First-principles data

formula & symmetry & case & method & volume [Å³ per atom] \\
\hline
orthorhombic ordered Ge0.25Si0.75O2 & Pmmm, orthorhombic & - & DFT (PBE) & 8.6 \\
orthorhombic strontium tantalum niobium oxide SrTaNb2O6 & Amm2, orthorhombic & - & MACE-MPA-0 (machine-learned potential) & 13.2 \\
tetragonal Ru2CaPAs & I4mm, tetragonal & - & DFT (PBEsol) & 16.7 \\
orthorhombic calcium lead zirconium oxide CaPbZr2O6 & Pmm2, orthorhombic & - & DFT-LDA & 13.9 \\
orthorhombic tungsten molybdenum silicide W2MoSi6 & C222, orthorhombic & - & r2SCAN meta-GGA & 13.3 \\
tetragonal ordered AgIn0.5Ga0.5Te2 & I-4, tetragonal & - & r2SCAN meta-GGA & 32.4 \\
monoclinic Si2GeO6 & C2, monoclinic & - & MACE-MPA-0+D3(BJ) (machine-learned potential) & 13.0 \\
rhombohedral mercury zinc oxide HgZn2O3 & R3, rhombohedral & +3.6% (0001) biaxial strain & vdW-DF-C09 & 13.9 \\